formula & symmetry & system & method & remark & result \\
\hline
VB3 & C2/m & neutral B vacancy (3-fold site), 24-atom cell & rMS-RPBEl & - & electronic DOS in a window of about ±0.4 eV centered on the Fermi energy 0.269 states/eV per atom \\
Ca2MgPt4Ge3 & No. 21 & Ni incorporated on the Pt sublattice (NiPt) (site 2 of 3), 1 in 12 & DFT-r2SCAN & doubtful: the cells may differ in a second way, such as a distortion that only some of them made, so their differences needn't come from the stated change & electronic DOS in a window of about ±0.4 eV centered on the Fermi energy 0.490 states/eV per atom \\
Mo3B2 & No. 127 & La incorporated on the Mo sublattice (LaMo) (12-fold site), 1 in 18 & DFT-r2SCAN & - & electronic DOS in a window of about ±0.4 eV centered on the Fermi energy 0.551 states/eV per atom \\
Ir3Ge & I4/mcm & Ru substituting for Ir (12-fold site), 16.7% Ru & r2SCAN+SOC & - & electronic DOS in a window of about ±0.4 eV centered on the Fermi energy 0.760 states/eV per atom \\
Sr2Au2Sn & No. 12 & - & SCAN+rVV10 & - & electronic DOS in a window of about ±0.4 eV centered on the Fermi energy 0.308 states/eV per atom \\
SrZn3 & No. 59 & Mg incorporated on the Zn sublattice (MgZn) (site 1 of 2), 8.33% Mg & HSE03 & - & electronic DOS in a window of about ±0.4 eV centered on the Fermi energy 0.453 states/eV per atom \\
LaNiIn & P31m & Mg substituting for In, 1 in 9 & DFT-r2SCAN & - & electronic DOS in a window of about ±0.4 eV centered on the Fermi energy 0.695 states/eV per atom \\
YRh2Pt & No. 12 & neutral vacant Y site (VY) (16-fold site), 36-atom cell & rev-vdW-DF2 & - & electronic DOS in a window of about ±0.4 eV centered on the Fermi energy 0.846 states/eV per atom \\
NbMoS4 & - & Al incorporated on the Mo sublattice (AlMo) in a sheet, under +4% of biaxial strain in its plane, 25% Al & GFN1-xTB (tight binding) & - & electronic DOS in a window of about ±0.4 eV centered on the Fermi energy 0.874 states/eV per atom \\
BaAlP2O8 & No. 164 & neutral H interstitial (H_i), 36-atom cell & DFT-PBEsol & - & electronic DOS in a window of about ±0.4 eV centered on the Fermi energy 0.415 states/eV per atom \\
Ta2WSnS8 & P1 & - & HSE12s & - & electronic DOS in a window of about ±0.4 eV centered on the Fermi energy 0.304 states/eV per atom \\
UCr6P4 & No. 187 & - & HSEsol & - & electronic DOS in a window of about ±0.4 eV centered on the Fermi energy 0.718 states/eV per atom \\
Ba4Cu2O4IClBr2 & No. 38 & - & mTASK & - & electronic DOS in a window of about ±0.4 eV centered on the Fermi energy 0.129 states/eV per atom \\
RuNi5 & No. 59 & - & DFT-PBEsol & - & electronic DOS in a window of about ±0.4 eV centered on the Fermi energy 1.619 states/eV per atom; spin polarization ratio near the Fermi energy -12.29 %; arithmetic mean of the Voigt and Reuss shear moduli 107.4 GPa; Young's modulus (Voigt–Reuss–Hill average) 279.5 GPa; largest on-site spin moment 0.586 Bohr magnetons; ν_H 0.301 \\
Ti3Mn8Al & P3m1 & Zr substituting for Ti (next to 3 Al, 12 Mn and 1 Ti), 1 in 9 & DFT (LDA) & - & electronic DOS in a window of about ±0.4 eV centered on the Fermi energy 1.183 states/eV per atom \\
Heusler LiRhGa2 & - & Pd incorporated on the Rh sublattice (PdRh), 1 in 8 & DFT (LDA) & - & electronic DOS in a window of about ±0.4 eV centered on the Fermi energy 0.360 states/eV per atom \\